Computed values

| Formula | System | Functional | Remark | ¹¹⁵In nuclear quadrupole coupling constant (C_Q) [MHz] | η$_{Q}$ |
|---|---|---|---|---|---|
| InGaZnO$_{4}$ (amorphous) | In atom (bonded to 6 O; 3.47 Å from the defect) at an O vacancy holding one H (charge +1; as H on metal; the missing O was bonded to 2 Ga and 1 Zn; nearest metals Ga at 1.8 Å, Zn at 2.0 Å, Ga at 2.8 Å, In at 2.9 Å and In at 3.4 Å) | DFT (r2SCAN) | such values missed their lab check, which had only other elements; a learned potential made the glass; includes a lasting rearrangement of the glass; the sign means little, as η is near 1 | -142 | 0.91 |